{"formula": "In2PAs", "sg": "F-43m", "xc": "DFT (PBEsol)", "density [g/cm³]": 5.200, "mean distance to the nearest neighbour [Å]": 2.575, "lattice constant a [Å]": 11.97, "mean distance from the In site to its 4 nearest neighbours [Å]": 2.592}